First-principles data

tetragonal CuHg2ScSe4 in I-4, No. 82 by SevenNet-l3i5 (machine-learned potential) => atomic volume 27.8 Å3/atom
BiGaS in C2/m, No. 12 by HSE06+D3(BJ) => atomic volume 25.2 Å3/atom